Simulation summary

Calculations on a (1 0 0) slab of ordered Cd0.4Hg0.6Se0.4Te0.6 (space group Imm2) (6.8-Å-thick slab) with PBEsol yield a calculated Eg^dir of 0.796 eV.